DFT results

| Crystal | Space group | System | measured | Method | Remark | Formation energy [eV atom⁻¹] |
|---|---|---|---|---|---|---|
| tetragonal HgS | #136 | - | HgS (P3121): formation enthalpy = -58.2 kJ/mol (298 K, red form) | DFT (PBEsol) | - | -0.15 |
| orthorhombic MgZn3STe3 | #38 | - | - | PET-OMat-S (machine-learned potential) | - | -0.57 |
| orthorhombic Cr2MoCo5 | #65 | - | - | SevenNet-0 (machine-learned potential) | - | 0.02 |
| InAl2P2Sb | Cm | - | - | HSE06 hybrid DFT | - | -0.45 |
| orthorhombic ScIn2S4 | #74 | - | - | SevenNet-l3i5 (machine-learned potential) | - | -0.98 |
| trigonal IrNi3Cu2 | #164 | - | - | r2SCAN meta-GGA | - | 0.05 |
| monoclinic CrVO4 | #12 | - | - | DFT (PBEsol) | - | -2.23 |
| MgCd2Zn3Te6 | Pmm2 | - | - | HSE06 hybrid DFT | - | -0.67 |
| cubic NaAg2AlCl6 | #225 | - | - | PET-MAD-S 1.6 (machine-learned potential) | - | -1.16 |
| tetragonal FeRh2In | #123 | - | - | WC | doubtful: it includes the strain energy of another functional's geometry | -0.20 |
| orthorhombic Ni3Cd | #25 | - | - | DFT (PBEsol) | - | 0.16 |
| trigonal Hf2ZrSiC4 | #156 | P3m1 order with 30% unlike pairs | - | SevenNet-0 (machine-learned potential) | - | -0.24 |
| orthorhombic TaW2Al6 | #21 | - | - | HSE06 hybrid DFT | doubtful: it includes the strain energy of another functional's geometry | -0.04 |
| monoclinic Nb2CoAl4 | #8 | spins ferromagnetic | - | DFT (PBEsol) | - | -0.24 |
| trigonal CsMnNiCl6 | #149 | - | - | DFT (PBEsol) | - | -1.13 |
| orthorhombic BaSr3O3 | #44 | - | - | DFT (PBEsol) | - | -2.22 |
| orthorhombic Cu2ZnTiTe4 | #39 | - | - | r2SCAN meta-GGA | - | -0.35 |
| TaCrGe | P-62m | - | - | DFT-LDA | doubtful: it includes the strain energy of another functional's geometry | -0.26 |
| Ag6CdGa | P4/mmm | - | - | WC | - | -0.06 |
| monoclinic W3Ta2NbAl2 | #6 | - | - | HSE06 hybrid DFT | - | -0.14 |
| monoclinic Ba2ZrBiO6 | #14 | - | - | SevenNet-l3i5 (machine-learned potential) | doubtful | -2.49 |
| orthorhombic W5V3 | #65 | - | - | MACE-MPA-0 (machine-learned potential) | - | -0.08 |
| rhombohedral Pb3ZnSe4 | #166 | - | - | r2SCAN meta-GGA | - | -0.60 |
| hexagonal LaPdSb | #194 | - | - | HSE06 hybrid DFT | doubtful: it includes the strain energy of another functional's geometry | -1.39 |
| rhombohedral In3Al2As5 | #166 | - | - | DFT (PBEsol) | - | -0.12 |
| rhombohedral SrSnF6 | #166 | - | - | HSE06 hybrid DFT | doubtful: it includes the strain energy of another functional's geometry | -3.15 |
| rhombohedral Ba2CaB2O6 | #166 | - | - | MACE-MPA-0+D3(BJ) (machine-learned potential) | - | -3.06 |
| YZn3Al2 | Cmmm | - | - | DFT (PBEsol) | - | -0.28 |
| Ti2NbSb | P4/mmm | - | - | r2SCAN meta-GGA | - | -0.40 |
| monoclinic Pb3Se4 | #12 | - | - | DFT (PBEsol) | - | -0.30 |
| monoclinic Li2Sn3PbTe6 | #12 | - | - | r2SCAN meta-GGA | - | -0.49 |
| orthorhombic Hf2Pt3Ru3 | #47 | - | - | DFT (PBEsol) | - | -0.69 |